Computed values

With DFT (PBE), we obtain for strontium aluminum niobate (space group P4/mmm, no. 123) (remark: doubtful) an average electron effective mass of 0.41 m0.